Calculated properties

a mean-field microkinetic model on r2SCAN+rVV10//rev-vdW-DF2 (worse than guessing on published processes) run on thermal ALD of NiSi on Ni/Si-terminated NiSi(111) from Ni(dmap)2, then SiH2Cl2, doses: 10 Pa for 2 s then 100 Pa for 10 s, with 5 s purges, dmap: 1-dimethylamino-2-propoxide (remark: this model missed its lab check; the precursor already loosens a ligand as it lands; the model has no sink for the precursor's carbon, so any that stays limits growth; some by-products' volatility is assumed; saturation is unsure, as dense layers rebuild the surface; no growth of NiSi, with solid C favoured; that may be false, as this functional puts deposition too far uphill) finished: net per-cycle Ni growth at 200 °C = 0.052 atoms/nm², net per-cycle Si growth at 200 °C = 0.027 atoms/nm², net per-cycle Ni growth at 400 °C = 0.0088 atoms/nm², net per-cycle Si growth at 400 °C = 0.00 atoms/nm²